the gas-phase dissociative electron attachment e⁻ + SiMeEt → SiMe + C2H5⁻ was studied in CCSD(T)//ωB97X-D3(BJ) (remark: not checked against measurements), where its thermodynamic threshold energy at 0 K equals 3.21 eV. Within HSE06-D3(BJ)//r2SCAN+rVV10, the etch step HCl(g) → Cl (on 1 Ti) + H (on 1 O) (HCl splitting its H-Cl bond, starting over Ti and O) on hydroxylated TiO2(001) (anatase), 4.7 terminal OH nm⁻² (in-plane supercell area: 1.28 nm2) (remark: not checked against measurements; other bonds change too) is found to have an energy change for the same dissociation on going from isolated reactants to the most stable product identified (whose bonding need not match the equation) of -0.60 eV. Within harmonic transition-state theory on optB88-vdW//rev-vdW-DF2, the reaction MoN* → Mo* + N* on Mo(110) (remark: the same calculation in rev-vdW-DF2 missed its lab check on barriers) is found to have a base-10 logarithm of the forward reaction rate constant in s⁻¹ at 200 °C of 7.9, a base-10 logarithm of the forward reaction rate constant in s⁻¹ at 300 °C of 8.8, a base-10 logarithm of the forward reaction rate constant in s⁻¹ at 400 °C of 9.4 and a log10 kb (s⁻¹ per site, unit coverages) at 300 °C of 8.5. a polar o-phase (Pca21) Hf0.5Zr0.5O2 (001) film with 6 layers of metal ions and vacuum on both sides (polar along c, alternating Hf/Zr cation planes, 26 Å² surface cell with 1 NH3 added per face, faces named after the polarization direction as cut) was studied in HSE06 on r2SCAN+rVV10 geometries (remark: not checked against measurements), where its parent-crystal ΔE vs. bulk monoclinic (P21/c) equals 67.1 meV per cation. the reaction Cu(hfac)* + O* → Cu(CF3C(O)CC(CF3)O)* + OH* on Cu(111) (hfac: hexafluoroacetylacetonate) was studied in RPBE//rev-vdW-DF2, where its activation energy relative to the separately adsorbed reactants equals 2.45 eV. Within GGA-PBEsol, AlN in the wurtzite structure with 2.08% C and 2.08% O anion substitution (Al48CN46O supercell, zero stress) (remark: the same calculation in r2SCAN+rVV10 missed its lab check) is found to have a high-frequency dielectric constant perpendicular to the c axis of 4.56 and an ε∞ parallel to c of 4.80. amorphous In-Ga oxide (In:Ga = 1:1) was studied in HSE06 (remark: a learned potential made the glass), where its In weight in the highest occupied state equals 3 %, its Ga weight in the highest occupied state equals 2 % and its O weight in the highest occupied state equals 95 %. Within transition-state theory on r2SCAN+rVV10, one H2O molecule in SiO2 in a low-density amorphous state (bottleneck of one cell, d(center–nearest atom) = 3.02 Å in the unperturbed host, guest–host d_min = 2.19 Å for H···O) (remark: not checked against measurements; the glass is a bond-switching model; may hold only below about 10^5 Pa; what the saddle joins is unconfirmed; a lower path may be missing; the top is approximate, as no saddle converged; uncertain by an order of magnitude or more; a real film may be far more permeable) is found to have a cell-specific log10 permeability (mol/(m s Pa), dilute gas, T = 25 °C) of -10.7. the reaction Mo(NH3)Br* → Mo(NH2)Br* + H* on Mo/N-terminated β-Mo2N(001) was studied in rev-vdW-DF2 (remark: this method puts whole depositions too far uphill; the program warned about an electronic state), where its ΔEr (each adsorbed species calculated separately) equals -0.97 eV. Within GGA-PBEsol, the band of the Si-H stretch of SiH2 bonded to two Si (the higher in wavenumber of 2 such; one mode per cell) at the reacting site before the step Cl* + H* → HCl(g) (with both atoms from the first of two neighbouring top atoms that aren't dimerised (SiH-Cl and SiH-H); each site atom also has an outer H) on otherwise H-covered Si(001)-2×1 (2.4 nm² cell) is found to have a harmonic vibrational wavenumber ν̃ of 2146 cm⁻¹. Within ωB97M-V//ωB97X-D3(BJ), the gas-phase dissociative electron attachment e⁻ + tmeda → (CH3)2NCH2CH2 + NMe2⁻ (parent molecule: tetramethylethylenediamine) (remark: not checked against measurements) is found to have a thermodynamic threshold energy at 0 K of 2.80 eV. Within transition-state theory on r2SCAN-D4//PBE0-D3(BJ), the gas-phase reaction SeH2 + H2O → SeH(OH) + H2 (remark: not checked against measurements; the barrier from the reactants' complex may be much higher) is found to have a base-10 logarithm of the per-molecule reaction rate in s⁻¹ at 200 °C and p(co-reactant) = 100 Pa of -34.8, a base-10 logarithm of the per-molecule reaction rate in s⁻¹ at 300 °C and p(co-reactant) = 100 Pa of -28.0 and a base-10 logarithm of the per-molecule reaction rate in s⁻¹ at 400 °C and p(co-reactant) = 100 Pa of -23.3.